Computed values

| Compound | Symmetry | Case | Functional | Theoretical bandgap [eV] |
|---|---|---|---|---|
| rhombohedral ZnAlAsS(11-20) slab | R3m | 5.9 Å film | r2SCAN+rVV10 | 1.49 |
| orthorhombic MoPt2SiGe2(110) slab | Pmc21 | 9.9 Å film | HSE06 | 0.00 |
| trigonal Fe7Ni2(0001) slab | P-3m1 | 21.9 Å film | r²SCAN | 0.00 |
| Cs2NaAs | P63/mmc | - | HSE06 | 0.75 |